Simulation summary

[DFT-r2SCAN] amorphous phase of InGaZnO4 (3 K/ps quench), H atom (neighbours Ga at 1.64 Å (which has 4 O), Zn at 1.84 Å (4 O); nearest O at 2.45 and 2.48 Å) at interstitial H (charge -1; as H on metal; nearest metals Ga at 1.6 Å, Zn at 1.8 Å, Zn at 2.5 Å, Ga at 2.6 Å and Zn at 2.7 Å) (remark: such values missed their lab check, which had only other elements; a learned potential made the glass; usually not the lowest form at this charge): quadrupole coupling C_Q of ²H = 0.054 MHz, field-gradient asymmetry η = 0.51